First-principles data

an adlayer of chd on Ru(10-11), 1.59 nm² cell, chd: 1,3-cyclohexadiene | r²SCAN+rVV10//rev-vdW-DF2 (remark: not checked against measurements; lies above a mixture of thinner and denser layers in rev-vdW-DF2) | mean adsorption energy per adsorbate (negative if bound) (3.2 per nm²): -2.37 eV
adlayer of tmeda on Ni-terminated δ-Ni2Si(100) (axes b < a < c), 1.57 nm² cell, tmeda: tetramethylethylenediamine | RPBE//rev-vdW-DF2 (remark: not checked against measurements) | mean adsorption energy per adsorbate (negative if bound) (0.6 per nm²): -0.85 eV | mean adsorption energy per adsorbate (negative if bound) (1.3 per nm²): -0.67 eV | mean adsorption energy per adsorbate (negative if bound) (1.9 per nm²): 0.16 eV | mean adsorption energy per adsorbate (negative if bound) (2.5 per nm²): 0.43 eV
AlF(ads) on Ir(111), 1.03 nm² of surface per periodic cell | rev-vdW-DF2 (remark: not checked against measurements; lies above a mixture of thinner and denser layers in rev-vdW-DF2) | mean adsorption energy per adsorbate (negative if bound) (5.8 per nm²): -3.58 eV | mean adsorption energy per adsorbate (negative if bound) (9.7 per nm²): -3.49 eV
CH₃ adlayer on the Al/Co-terminated CoAl(110) surface, 0.91 nm² of surface per periodic cell | r²SCAN+rVV10//rev-vdW-DF2 (remark: not checked against measurements; the slab's lower magnetic state isn't used) | mean adsorption energy per adsorbate (negative if bound) (9.9 per nm²): -1.69 eV | mean adsorption energy per adsorbate (negative if bound) (11.0 per nm²): -1.50 eV
CH₃(ads) on Rh(111), 1.01 nm² of surface per periodic cell | rev-vdW-DF2 (remark: at best metastable in rev-vdW-DF2; a forced packing, past saturation) | mean adsorption energy per adsorbate (negative if bound) (12.9 per nm²): -1.09 eV
an adlayer of NH3 on Si-terminated HfSi(210) (axes b < c < a), 1.07 nm² cell | rev-vdW-DF2 (remark: not checked against measurements) | mean adsorption energy per adsorbate (negative if bound) (0.9 per nm²): -1.31 eV | mean adsorption energy per adsorbate (negative if bound) (1.9 per nm²): -1.25 eV | mean adsorption energy per adsorbate (negative if bound) (2.8 per nm²): -1.18 eV | mean adsorption energy per adsorbate (negative if bound) (3.7 per nm²): -1.14 eV | mean adsorption energy per adsorbate (negative if bound) (4.7 per nm²): -0.98 eV | mean adsorption energy per adsorbate (negative if bound) (5.6 per nm²): -0.88 eV
AlCl(ads) on Ni(111), 0.85 nm² of surface per periodic cell | r²SCAN+rVV10//rev-vdW-DF2 (remark: not checked against measurements; a forced packing, past saturation) | mean adsorption energy per adsorbate (negative if bound) (11.8 per nm²): -2.77 eV
C₆H₆ adlayer on Si-terminated C54-TiSi₂(111), 1.82 nm² of surface per periodic cell | optB88-vdW//rev-vdW-DF2 (remark: not checked against measurements; at best metastable in rev-vdW-DF2; a forced packing, past saturation; lies above a mixture of thinner and denser layers in rev-vdW-DF2) | mean adsorption energy per adsorbate (negative if bound) (3.9 per nm²): 0.77 eV